First-principles data

[r²SCAN+rVV10] Al2N4W (I-4, no. 82): crystal density = 5.50 g/cc, cohesive energy of the solid = 5.96 eV atom⁻¹
[r²SCAN] CuIn3P2S2 (P-4m2): ion-clamped dielectric constant (r²SCAN) = 9.94
[r²SCAN+rVV10] AsGeO7Sb (P21, no. 4): shear modulus G = 34 GPa, E = 86 GPa
[r²SCAN+rVV10] As2Te3 (P21/c, no. 14): crystal density = 5.74 g/cc, energy above the convex hull of competing phases = 23 meV atom⁻¹, cohesive energy of the solid = 2.71 eV atom⁻¹; vs lab value: density 6.1 g/cm³; As2Te3 (C2/m): cohesive energy 2.64 eV per atom (heats of formation)
[r²SCAN] Zr5CTe3 (Pmm2): V/N = 21.8 Å³ per atom
[r²SCAN] Y3TaN4 (C2/c): calculated band gap E_g = 0.00 eV
[r²SCAN] CuGa2Ir (P4/mmm, no. 123): V/N = 13.6 Å³ per atom
[r²SCAN] Al5SnAs3Te (Cm), (010) surface (remark: on (010), with the saddle 0.72 eV below the gas): r2SCAN activation energy for NH3 dissociation from the gas phase = 0.00 eV
[r²SCAN] Be5Hf3Si (P-6m2, no. 187): magnetic moment = 0.00 Bohr magnetons per atom
[r²SCAN] KN2Nb (P3121, no. 152): bulk modulus K = 78 GPa
[r²SCAN] MgS10Sc8Si (P-1, no. 2): calculated band gap E_g = 0.00 eV
[r²SCAN] Y2ThNi2 (C2/m), (001) surface, no spin: work function φ = 3.29 eV